| formula | system | functional | remark | C_Q (e²qQ/h) of ⁶⁷Zn [MHz] |
|---|---|---|---|---|
| amorphous InGaZnO4 | Zn atom (bonded to 4 O at 1.90 to 2.01 Å), defect-free, quenched sample 8 | LAK on r²SCAN geometries | such values missed their lab check; a learned potential made the glass | -13.0 |